Co2MoB4 (Immm)
functional: RPBE
remark: not checked against measurements
(ρ₀λ)_a, constant mean free path: 14.2 ×10⁻¹⁶ Ω m²
b-axis ρ₀λ figure of merit in the constant-mean-free-path approximation: 11.8 ×10⁻¹⁶ Ω m²
c-axis ρ₀λ figure of merit in the constant-mean-free-path approximation: 21.9 ×10⁻¹⁶ Ω m²
ρλ averaged over directions at constant λ: 14.9 ×10⁻¹⁶ Ω m²